gas-phase dissociative electron attachment e⁻ + Ru(CNMe) → Ru + CNMe⁻ (as loosely held pieces), CNMe: methyl isocyanide by CCSD(T)//ωB97X-D3(BJ) (remark: not checked against measurements; some of this molecule's thresholds have a large triples correction; an atom's spin-orbit lowering may be too small) => 0 K thermochemical threshold energy 1.92 eV
dissociative electron capture by gaseous NbBr₂ to give NbBr⁻ and atomic bromine by r²SCAN-D4//ωB97X-D3(BJ) (remark: not checked against measurements; a ground state's spin is unsure) => 0 K thermochemical threshold energy 3.09 eV
the gas-phase dissociative ionization e⁻ + CH2(SiMe3)2 → (CH3)3SiCH2Si(CH2)(CH3)2 + H⁺ + 2 e⁻, parent molecule: bis(trimethylsilyl)methane by ωB97M-V//ωB97X-D3(BJ) (remark: not checked against measurements) => 0 K thermochemical threshold energy 17.75 eV
reaction Si₂H₅Cl(g) + e⁻ → Si₂H₅(g) + Cl⁻(g), parent molecule: chlorodisilane by r²SCAN-D4//ωB97X-D3(BJ) (remark: not checked against measurements) => 0 K thermochemical threshold energy 0.83 eV
the gas-phase dissociative ionization e⁻ + GaF3(NCMe) → GaF2(NCMe)⁺ + F + 2 e⁻, NCMe: acetonitrile by PBE0-D3(BJ)//ωB97X-D3(BJ) (remark: not checked against measurements) => 0 K thermochemical threshold energy 12.20 eV
dissociative electron ionisation of an isolated HfOF molecule giving neutral HfO, F⁺ and 2 outgoing electrons by r²SCAN-D4//ωB97X-D3(BJ) (remark: not checked against measurements) => 0 K thermochemical threshold energy 23.85 eV
gas-phase dissociative ionization e⁻ + TiCl2(OEt) → TiCl(OEt) + Cl⁺ + 2 e⁻ by ωB97M-V//ωB97X-D3(BJ) (remark: not checked against measurements) => 0 K thermochemical threshold energy 17.68 eV
the gas-phase ion-pair formation e⁻ + TeCl(SH) → Te(SH)⁺ + Cl⁻ + e⁻ by CCSD(T)//ωB97X-D3(BJ) (remark: not checked against measurements; a ground state's spin is unsure) => 0 K thermochemical threshold energy 7.54 eV
the gas-phase dissociative ionization e⁻ + TaCl5(PH3) → TaCl4(PH3) + Cl⁺ + 2 e⁻ by B2GP-PLYP-D3(BJ)//ωB97X-D3(BJ) (remark: not checked against measurements) => 0 K thermochemical threshold energy 16.65 eV
dissociative electron ionisation of an isolated CH₂FI molecule giving neutral CHFI, H⁺ and 2 outgoing electrons by CCSD(T)//ωB97X-D3(BJ) => 0 K thermochemical threshold energy 17.80 eV
gas-phase ion-pair formation e⁻ + GeMe(OMe)2 → Ge(OMe)2⁺ (rearranged) + CH3⁻ + e⁻ by PBE0-D3(BJ)//ωB97X-D3(BJ) (remark: not checked against measurements) => 0 K thermochemical threshold energy 9.92 eV
dissociative ionization of gaseous SiCl₂(OH₂) to SiCl₂⁺ + H₂O + 2e⁻ by electron impact by ωB97M-V//ωB97X-D3(BJ) (remark: not checked against measurements) => 0 K thermochemical threshold energy 10.10 eV